First-principles data

We ran DFT-r2SCAN on the (101) surface plane of WCr$_{2}$ [#139] and found that its vacuum work function is 4.16 eV.

We ran DFT-r2SCAN on the (01-12) surface plane of WMo$_{7}$ [#166] and found that its vacuum work function is 4.61 eV.

When the (210) surface of ZrTaN [P4/nmm] is calculated with DFT-r2SCAN, the vacuum work function is 3.37 eV.

We ran DFT-r2SCAN on the (331) surface plane of Co$_{2}$HfAl [#225] and found that its vacuum work function is 3.91 eV.